Simulation summary

We ran PET-MAD-S 1.6+D3(BJ) (machine-learned potential) on cubic perovskite caesium calcium chloride (-1.5% (110) biaxial strain) and found that its lowest q = 0 optical phonon frequency ν<sub>opt</sub> (minus sign if imaginary) is 52.83 1/cm.